Computed values

Compound & Symmetry & Case & Method & Remark & Result \\
\hline
amorphous HfO$_2$ with 6.7 OH/nm² & - & reaction O-H* + Hf(MeCp)2Me(OMe) → O-Hf(MeCp)2Me* + MeOH (Hf(MeCp)2Me(OMe) = methoxo(methyl)bis(methylcyclopentadienyl)hafnium), 1.19 nm² supercell, gas pressure 10 Pa & transition-state theory on optB88-vdW//r2SCAN+rVV10 & not checked against measurements; one patch of a glass that a learned potential made & Arrhenius activation energy for product desorption into the gas phase at 250 °C 0.58 eV; log10 k in s⁻¹ for the product desorption step at 250 °C 10.1 \\
monoclinic ZrO2 & P21/c & interstitial C, charge +2, C1 symmetry, local vibrational mode: the highest of 3 & r2SCAN & its lab check passed, but had no case like this & harmonic isotope shift ν(¹³C) − ν(¹²C) for substitution of the defect C atom -31.2 cm^-1; harmonic wavenumber shift Δν for ¹⁸O-for-¹⁶O substitution at one oxygen atom 1.31 Å from the defect's carbon -18.3 cm^-1 \\
clean NiAl(110) surface & - & surface Al atom (bonded to 6 Ni and 4 Al, and to C of the adsorbate; level with the adsorbate-free surface's top heavy atom) beside intact adsorbed CH2, at a coverage of 1.08/nm² & PBEsol ΔSCF on r2SCAN+rVV10 geometries & its lab check passed, but had no case like this & Al 2p3/2 core-level shift with respect to the substrate line 0.31 eV \\
amorphous 4:2:3 indium-gallium-zinc oxide & - & Zn atom (bonded to 4 O; 2.85 Å from the defect) at an O vacancy (charge 0; the missing O was bonded to 3 In; nearest metals In at 1.5 Å, In at 2.1 Å, In at 2.5 Å, Zn at 2.8 Å and Zn at 3.3 Å) & r2SCAN & not checked against measurements; a learned potential made the glass; with the core hole its sign may differ & initial-state Zn 1s binding energy relative to the average for zinc in the defect-free film -0.02 eV; initial-state Zn 1s core-level shift (CLS) from the same atom's binding energy in the pristine structure 0.09 eV \\